scheelite GeO$_{4}$Th | PBE0 | calculated direct band gap: 6.88 eV | mass density: 8.04 g/cm³ | signed distance to the hull of all other phases (positive above): 16 meV atom⁻¹ [experiment: density 8.05 g/cm³ (scheelite (α), X-ray density)]
VSbO5 (Cc) | r2SCAN+U | calculated energy gap: 2.24 eV
LaBiO2Te (Cmcm) | an optimally tuned hybrid with spin-orbit coupling | calculated energy gap: 1.78 eV
rhombohedral NbOS$_{2}$Sc (R$\bar{3}$m) | r2SCAN meta-GGA | mass density: 4.46 g/cm³ | signed distance to the hull of all other phases (positive above): 73 meV atom⁻¹ | total DOS at the Fermi energy: 0.07 per eV per atom